First-principles data

Mo4CoPtNi2 in P4/mmm by vdW-DF -> density of states within about 0.2 eV of the Fermi energy 0.847 states/eV per atom, spin polarization P close to the Fermi level 2.12 %, largest local spin magnetic moment μ_spin 0.658 μB
LiLaCdAs2 in Pmmm, using the LiLaCdP2 cell parameters by PBEsol -> density of states within about 0.2 eV of the Fermi energy 0.255 states/eV per atom
MnNbSi2 in P2_1 by r2SCAN -> density of states within about 0.2 eV of the Fermi energy 0.434 states/eV per atom, spin polarization P close to the Fermi level 11.41 %, largest local spin magnetic moment μ_spin 2.450 μB
CsCuVN2 in P-4m2, using the RbCuVN2 cell parameters by LDA -> density of states within about 0.2 eV of the Fermi energy 0.489 states/eV per atom, spin polarization P close to the Fermi level -1.14 %
hafnium ditelluride in P-3m1, -3% [1-100] uniaxial strain by PBE+D3(BJ) -> density of states within about 0.2 eV of the Fermi energy 0.311 states/eV per atom, mean carrier speed at the Fermi energy 5.468 10⁵ m/s, elastic strain energy 5.956 meV per atom, uniaxial stress (tension positive) -2.200 GPa
PtPd2NiSi4 in Pm, (010) biaxial strain, ε = -2% by BLYP -> density of states within about 0.2 eV of the Fermi energy 0.242 states/eV per atom
TiCr3Al2C2 in P3m1 by PBEsol -> density of states within about 0.2 eV of the Fermi energy 0.594 states/eV per atom
HgCePd in P-62m by LDA -> density of states within about 0.2 eV of the Fermi energy 2.644 states/eV per atom, spin polarization P close to the Fermi level 51.76 %, largest local spin magnetic moment μ_spin 0.400 μB
PtRh4Al5 in P4/m by PBEsol -> density of states within about 0.2 eV of the Fermi energy 0.270 states/eV per atom
tantalum metal in Im-3m, pressure: 2 GPa by PBEsol -> density of states within about 0.2 eV of the Fermi energy 1.292 states/eV per atom, mean carrier speed at the Fermi energy 6.197 10⁵ m/s, Tm 3112 K [lab value: Ta (bcc, Im-3m) at ambient pressure: melting point 3020 °C]
HfZr4CN4 in R-3m by PBE -> density of states within about 0.2 eV of the Fermi energy 0.298 states/eV per atom
Ti2SiCN2 in P3m1 by PBE -> density of states within about 0.2 eV of the Fermi energy 0.209 states/eV per atom